Simulation summary

Task: estimate the r²SCAN result for the (10-10) surface of WScBiO6 (P-31c, No. 163) (top layer Sc (out of ScW), then 2 O, 2 O, W (out of ScW) and 2 O, from the bulk band edges).
Answer: ionization energy 4.63 eV